Computed values

formula & symmetry & method & remark & magnetic moment [μB/atom] \\
\hline
Na2PtS3 & C2/m & PBE & - & 0.00 \\
Ir3LaSi2 & Imma, orthorhombic & PBE & - & 0.00 \\
Cl4N3PS2 & P1, triclinic & r²SCAN+D4 & - & 0.00 \\
CsSb2Zn & P4/nmm, tetragonal & PBE & - & 0.00 \\
FeO8RbTi3 & Cm, monoclinic & r²SCAN+U & - & 0.00 \\
AgCa2Pt2 & Immm, orthorhombic & r²SCAN & - & 0.00 \\
BaHfSe3 & Cmc2_1, orthorhombic & r²SCAN+rVV10 & - & 0.00 \\
F6K2V & I4/mmm, tetragonal & r²SCAN & the magnetic order is undecided & 0.11 \\